DFT results

thermal ALD of IrAl on Al/Ir-terminated IrAl(110) from Ir(EtCp)(cod), then Al(N(CH3)2)3, then H2, doses: 10 Pa for 2 s then 100 Pa for 10 s then 100 Pa for 10 s, with 5 s purges, cod: 1,5-cyclooctadiene | a mean-field microkinetic model on rev-vdW-DF2 (worse than guessing on published processes) (remark: this model missed its lab check; the model has no sink for the precursor's carbon, so any that stays limits growth; no growth of IrAl, with solid AlN favoured; that may be false, as this functional puts deposition too far uphill; not yet steady) | net Al growth per cycle (100 °C): 0.026 atoms/nm² | net Ir growth per cycle (100 °C): 0.00 atoms/nm² | net Al growth per cycle (200 °C): 0.093 atoms/nm² | net Ir growth per cycle (200 °C): 0.015 atoms/nm²
Sb_6 cluster on the clean GaN(10-10) surface, adsorption only, no surface reaction | r²SCAN+rVV10 (remark: this method missed its lab check; a larger cell may hold a lower, longer shape; the flat form isn't level) | energy of the heaped or upright form less the flat-lying form: -0.56 eV
C interstitial at the Σ5 (310)[001] symmetric tilt GB of L12 Al₃Sc, solute coverage of 1.89 nm⁻² | LAK + Landauer transport (remark: the same calculation in r2SCAN missed its lab check on pure metals' clean boundaries; may not be converged) | specific resistance added to the clean boundary's: 0.56 fΩ m² | specific resistance: 2.37 fΩ m² | mean electron reflection probability: 57.7 % | Landauer conductance per area: 0.2439 ×10¹⁵ S/m²
wurtzite ZnO with Y on 8.33% of the cation sites and compensating vacancies on 4.17% of the cation sites, stress-free, one quasi-random Zn42Y4O48 cell, single domain | GGA-PBEsol (remark: the same calculation in r2SCAN+rVV10 missed its lab check; uncertain, as one strain is very soft) | piezoelectric constant d31: -7.7 pm/V | piezoelectric constant d15: -18.1 pm/V
W at the Σ17 (530)[001] STGB in bcc Mo, 1 solute atom per 0.87 nm² | r²SCAN (remark: only its sign was checked against measurements) | Rice-Wang change in the work of separation per solute atom (negative if embrittling) (solute at its most stable site on either fracture surface): -0.02 eV | change in the work of separation per area (solute at its most stable site on either fracture surface): 0.00 J/m²
gas-phase dissociative ionization e⁻ + Ru(EtCp)Et → Ru(EtCp)⁺ + C2H5 + 2 e⁻ | B2GP-PLYP-D3(BJ)//ωB97X-D3(BJ) (remark: not checked against measurements) | thermochemical threshold energy at 0 K: 8.63 eV
reaction Mo((CH3)3CN)2(N(CH3)2)2(g) + 2 SiH4(g) → MoSi2(s) + (CH3)3CNH2(g) + CH3C(CH2)CH3(g) + 2 CH3NCH2(g) + 3 H2(g) + NH3(g) | ωB97M(2) with measured sublimation enthalpies and rev-vdW-DF2's formation energy of the solid (remark: the same calculation in ωB97M-V missed its lab check) | reaction enthalpy at 298 K: -0.87 eV
YPd₂Si in Pnma, r2SCAN-relaxed structure, c < b < a | r²SCAN | ballistic conductance per area (across the (111) plane): 0.244 ×10¹⁵ S/m²
amorphous mixed oxide of indium, gallium and zinc in the atomic proportions 5:1:6, O atom (neighbours Ga at 1.84 Å (which has 3 O), Zn at 2.07 Å (5 O), In at 2.21 Å (5 O), In at 2.56 Å (5 O); 2.49 Å from the defect) at an O vacancy holding one H (charge 0; as H on metal; the missing O was bonded to 3 In and 1 Ga; nearest metals In at 2.2 Å, Ga at 2.5 Å, In at 2.7 Å, In at 2.9 Å and Zn at 3.4 Å) | r²SCAN (remark: a learned potential made the glass; it may ionize in a larger cell; this form is never the stable one in HSE06) | net s spin on the atom (in its PAW sphere): 0.005 electrons | net p spin on the atom (in its PAW sphere): 0.055 electrons
interstitial O in a stack of monoclinic HfO2(010) between TiN(001) electrodes, 9.4 Å from the electrode's outer plane at interface 1, in the monoclinic HfO2, 9.4×10¹³ per cm² | HSE (remark: one site in one model; the defect moves or rebonds away from this site; includes a wider rearrangement of the stack; a lone defect's would differ; only one void was searched; not checked against measurements) | formation energy at the electrode's Fermi level (against O2 molecules): -4.90 eV
scission of a ring bond in cyclo[C(CHC)CCCHCH]*, yielding CCHCHC(C)CHC*, on Ru(0001) | harmonic transition-state theory on r²SCAN+rVV10//rev-vdW-DF2 (remark: the same calculation in rev-vdW-DF2 missed its lab check on barriers) | log10 of the forward rate constant in s⁻¹ (200 °C): 7.9 | log10 of the forward rate constant in s⁻¹ (300 °C): 9.0 | log10 of the forward rate constant in s⁻¹ (400 °C): 9.8 | log10 of the backward rate constant in s⁻¹ (300 °C): 0.5
the gas-phase reaction SiH3OCH(CH2N(CH3)2)(CH3) → SiHOCH(CH2N(CH3)2)(CH3) + H2 | RPBE//PBE0-D3(BJ) (remark: not checked against measurements) | reaction enthalpy at 298 K: 106.2 kJ/mol